Calculated properties

- hydroxylated α-Al2O3(0001), with 15.3 bridging OH per nm², band of the umbrella of CH3 bonded to N (2 modes per cell) at the reacting site before the step O-H* + O-SiMe2(NMe2)* → (O)2SiMe2* + HNMe2 (earlier: SiMe2(NMe2)2 binds at O-H and loses NMe2 as HNMe2), 1.4 nm² cell: r2SCAN+rVV10 (remark: not checked against measurements) per-cell infrared absorption intensity for light polarized normal to the surface 0.3 km/mol
- 4H-SiC, N_C-V_C complex, hk configuration on the C sublattice, M = 0 μB (q = +3) and 1 μB (q = +2), metastable geometry in the +2 charge state: r2SCAN + one-dimensional multiphonon theory with HSE06 coupling (remark: the pair isn't bound at some charges; the repulsion is overstated; such values missed their lab check badly, and real capture can be far faster) σp(T = 300 K) for direct multiphonon capture of a hole at a defect of charge +2 4.3e-20 cm²
- wurtzite AlN (P63mc), Ge on Al's site next to Ti on Al's site, charge -1, spin 1/2, about Cs symmetry, nucleus: Al with 4 N at 1.80 to 1.91 Å, 3.05 Å from the atom with the most spin, mean of 2 alike: r2SCAN on HSE06 geometries (remark: the isotropic part lacks core polarization) isotropic hyperfine parameter a for ²⁷Al -1.33 MHz, ²⁷Al dipolar hyperfine coupling b (A∥ = a_iso + 2b) 0.52 MHz
- gas-phase dissociative ionization e⁻ + Se(OiPr)2 → Se(OiPr) + OiPr⁺ (rearranged) + 2 e⁻: r2SCAN-D4//ωB97X-D3(BJ) (remark: not checked against measurements) Eth (thermochemical, 0 K) 8.00 eV
- regular As-As bond near the Al2O3/As-terminated In0.5Ga0.5As(001) interface, 1.2 Å into the In0.5Ga0.5As from interface 1, the upper As-terminated (001) face of In0.5Ga0.5As against Al2O3, total charge 0, reaction: among the atoms of As-As + HCl, a step that breaks As-As and As-H and forms As-As and As-H: hybrid DFT (HSE06) (remark: one path at one site in one model; not checked against measurements) reaction energy -0.76 eV
- monoclinic HfO2 (No. 14), La_Hf-Nb_Hf complex, charge -1, spin 1/2, about C1 symmetry, nucleus: Nb with 7 O at 1.97 to 2.27 Å, part of the defect and with the most spin: r2SCAN on HSE06 geometries (remark: not checked against measurements) ⁹³Nb quadrupolar coupling constant (CQ) -107 MHz
- gas-phase protolytic ligand exchange between Ga(C2H5)3 and CH3C(O)OH forming Ga(CH3C(O)O)(C2H5)2 and C2H6: transition-state theory with Eckart tunneling on ωB97M-V//ωB97X-D3(BJ) (remark: this method missed its lab check on rates; overstated, as the saddle lies below the reactants) log10 of the high-pressure-limit rate constant (cm³ molecule⁻¹ s⁻¹) at 100 °C -11.0, log10 of the high-pressure-limit rate constant (cm³ molecule⁻¹ s⁻¹) at 200 °C -12.0, log10 of the high-pressure-limit rate constant (cm³ molecule⁻¹ s⁻¹) at 300 °C -12.5, log10 of the high-pressure-limit rate constant (cm³ molecule⁻¹ s⁻¹) at 400 °C -12.9
- rock salt-type ZnO:Na,Sc (25% Na, 25% Sc, relative to all cations), zero stress, one Zn24Na12Sc12O48 special quasirandom structure (SQS): r2SCAN+rVV10 (remark: not checked against measurements) a-axis lattice parameter 4.371 Å
- quartz (SiO2) (No. 154), Ga_Si-P_Si complex, charge +1, spin 1/2, about C1 symmetry, nucleus: O with 2 Si at 1.60 to 1.64 Å, 2.51 Å from the atom with the most spin: hybrid DFT (HSE06) (remark: HSE06, which gave the structure, may spread the hole too far) oxygen-17 hyperfine interaction tensor eigenvalue closest to zero -0.79 MHz, ¹⁷O HFC principal value Aii (second largest in magnitude) -0.99 MHz, principal component of A(¹⁷O) with the largest absolute value -44.4 MHz, core spin-polarisation contribution to A_iso(¹⁷O) 11.8 MHz
- reaction Co(Me-amd)2* → Co(CH3NC(CH3)NCH2)(Me-amd)* + H* on Co/Si-terminated CoSi2(110), Me-amd: N,N'-dimethylacetamidinate: rev-vdW-DF2 breaking C-H bond distance at the TS 1.47 Å, rigid-slab imaginary frequency at the first-order saddle point, given as a positive number 848 cm⁻¹, q_Bader(ads) at the TS -1.23 e, ZPE(TS) − ZPE(reactant state) -0.13 eV
- In-doped 4H-SiC (P6₃mc, 0.781% of C sites substituted, 3.8×10²⁰ cm⁻³), dopants: neutral and periodic, site: hexagonal, neighbors: 4 Si, lattice: undoped r2SCAN, site symmetry: 3m, SOC: off: TASK on r2SCAN geometries (remark: not checked against measurements; another form is close in energy, and other methods may prefer it; one dopant per cell can't show mixed charge states) number of free carriers per dopant atom in the host bands 0.00
- MgAl2O4 (No. 227), spinel lattice, stretched along [111], with transverse and shear stresses relaxed: HSE06 on r2SCAN geometries (remark: on a coarse k-mesh that may miss the band edges) energy gap Eg at the strain of maximum r2SCAN stress 4.79 eV